According to hybrid DFT (HSE06), Y5Ge4 (Cmce) (r2SCAN structure, axes b < c < a) has a ρ₀λ product along a (constant mean free path approximation) of 372 ×10⁻¹⁶ Ω m², a (ρ₀λ)_b, constant mean free path of 25.2 ×10⁻¹⁶ Ω m², a product of bulk resistivity and electron mean free path for current along c, with constant mean free path of 24.0 ×10⁻¹⁶ Ω m² and a resistivity scaling figure of merit ρλ (constant-λ approximation, from orientation-averaged σ) of 35.7 ×10⁻¹⁶ Ω m².

According to scalar-relativistic r2SCAN, an isolated pair of neutral Cd and Pt atoms (lowest electronic state found, classical scattering by the repulsive part of the potential, Cd striking Pt at rest, by laboratory energy) (remark: not checked against measurements) has a stopping cross section due to elastic nuclear collisions at 158 eV of 406 eV Å², a stopping cross section due to elastic nuclear collisions at 473 eV of 800 eV Å², a stopping cross section due to elastic nuclear collisions at 1576 eV of 1540 eV Å² and a stopping cross section due to elastic nuclear collisions at 4729 eV of 2620 eV Å².

According to PBEsol ΔSCF on r2SCAN+rVV10 geometries, a C atom (bonded to 3 H and Si; one of 2 alike) of intact adsorbed SiMe2(NMe2)2 on adsorbate-free Rh(111) (coverage 1.01 per nm²) (remark: its lab check passed, but had no case like this; the hole is probably overscreened in this small cell) has a C 1s core-level binding energy relative to E_F (calibrated against one experimental peak) of 284.39 eV.

According to r2SCAN ΔSCF, an O atom (of a hydroxyl; neighbours Zn at 2.03 Å (which has 4 O), Zn at 2.07 Å (4 O), In at 2.33 Å (6 O); H at 0.965 Å; 0.97 Å from the defect) at interstitial H (charge +1; as a hydroxyl; nearest metals Zn at 2.6 Å, Zn at 2.6 Å, Zn at 2.7 Å, In at 2.9 Å and Ga at 3.1 Å) in a-InGaZnO4 (cooling rate 270 K/ps) (remark: a learned potential made the glass; without the cell's charged background, about 0.2 eV higher per unit of positive charge) has an O 1s BE shift vs. mean O BE of the defect-free film of 1.58 eV.

According to r2SCAN+rVV10, the etch step (*Si)2Si(OH)2 + H2O(g) → (*Si)Si(OH)3 + *SiH (H2O breaking the Si-Si back bond; once the site has reacted with 1 H2O) on H/Si(111) at a coverage of one H on every top-layer Si atom (1.15 nm² cell) (remark: not checked against measurements) has a reactant adsorption energy (negative if bound) of -0.48 eV, an energy of the product state with respect to the non-interacting reactants of -0.74 eV and a ΔE_rxn (separated reactants → product, best site found) of -0.80 eV.

At the a mean-field microkinetic model on optB88-vdW//rev-vdW-DF2 (worse than guessing on published processes) level, the Ru(tmm)(CO)3/H2O thermal ALD process for Ru on Ru(10-11) (doses: 10 Pa for 2 s then 100 Pa for 10 s, with 5 s purges, tmm: trimethylenemethane) (remark: this model missed its lab check; the model has no sink for the precursor's carbon, so any that stays limits growth; self-limited growth, with solid C favoured) shows a net Ru loading per cycle at T = 200 °C of 0.17 atoms/nm².

At the RPBE + dilute-defect thermodynamics level, HfSi2 (Cmcm) (0.2 at.% excess Hf) (remark: the same calculation in r2SCAN missed its lab check on diffusion in compounds; a lower path may exist) shows an effective activation energy of Hf vacancy diffusion along the c axis at 300 °C (formation + migration) of 6.82 eV, an E_a = E_f + E_m for diffusion along [001] mediated by Si antisite-vacancy pairs at 300 °C, effective value of 8.24 eV, a Q_eff for c-axis diffusion via divacancies at 300 °C, E_f + E_m of 4.03 eV and a Q_eff (Hf interstitial, ∥ c, 300 °C), formation plus migration of 5.88 eV.

At the hybrid DFT (HSE06) level, a Cr_Cd center in wurtzite cadmium(II) selenide shows a shortest Cr–Se separation, defect charge +1 of 2.45 angstrom, a Cr dopant offset from the lattice site at q = +1 of 0.09 angstrom, a shortest Cr–Se separation, defect charge 0 of 2.54 angstrom and a Cr dopant offset from the lattice site at q = 0 of 0.01 angstrom.

According to r2SCAN+rVV10, pseudomorphic palladium on tantalum (110) (2 monolayers) has a work function Φ of 5.39 eV, a closest film–substrate contact to Ta, first film layer of 2.65 angstrom, a mean Bader charge per first-layer atom of -0.41 e, a top-layer spin magnetic moment per atom (Hirshfeld, absolute value) of 0.00 Bohr magnetons and a top-layer d-band center, ε_d − E_F of -1.42 eV.

At the scalar-relativistic r2SCAN level, the Cs–Tl pair (neutral atoms, isolated) (lowest electronic state found, positive if the Tl end is positive) shows a permanent dipole moment (PDM) at R = 0.4 Å of -1.47 D, a permanent dipole moment (PDM) at R = 0.45 Å of -2.06 D, a permanent dipole moment (PDM) at R = 0.5 Å of -2.05 D, a permanent dipole moment (PDM) at R = 0.6 Å of -2.39 D, a permanent dipole moment (PDM) at R = 0.7 Å of -0.58 D and a permanent dipole moment (PDM) at R = 0.8 Å of 1.42 D.

According to harmonic transition-state theory on optB88-vdW//rev-vdW-DF2, H loss from CH2NH* to give CHNH* and H* on Si-terminated C49-TiSi2(021) (a axis shortest, b axis longest) (remark: the same calculation in rev-vdW-DF2 missed its lab check on barriers; the surface itself rearranges) has a log10(k_f/s⁻¹) at 200 °C of 5.1, a log10(k_f/s⁻¹) at 300 °C of 6.5 and a log10(k_f/s⁻¹) at 400 °C of 7.5.

At the G0W0@PBEsol on r2SCAN+rVV10 geometries level, rocksalt strontium monoxide (Fm-3m) (remark: not checked against measurements) shows a theoretical energy gap of 5.32 eV. When it is measured, the band gap is 5.8 eV.

According to RPBE on r2SCAN geometries, Mn migration by the vacancy mechanism in Al3Sc (Pm-3m) (on Al's site, paired with a vacancy of Al) (remark: the same calculation in r2SCAN missed its lab check) has an activation energy of diffusion at a fixed vacancy concentration of 1.18 eV.

According to r2SCAN+rVV10, free-standing monolayer 1T-PtSe2 with one Pt vacancy and one adsorbed Ti atom (at the transition state for passing through) has a sheet deformation energy of 2.32 eV.

At the r2SCAN + Landauer transport level, the Mo/Mo via interface, bcc (110) on both sides, with 55.2 O atoms/nm² at the interface (listed from the bottom up, close-packed rows parallel) (remark: this method missed its lab check on sharp joins of pure metals; an idealized interface; a lower structure may exist) shows a spin-up channel area-specific resistance of 22.0 fΩ m² and a RA of the spin-down channel alone of 68.9 fΩ m².

According to r2SCAN+rVV10, polar o-Hf0.5Zr0.5O2 co-doped on the cation sublattice with Ca (6.25%) and Nb (12.5%) (stress-free, one quasi-random Hf13Zr13Nb4Ca2O64 cell, uniform polarization reversal with the polar and spacer layers swapping roles) has a volume per cation site (TS) of 33.70 Å3 and a theoretical energy gap (at the transition state) of 3.46 eV.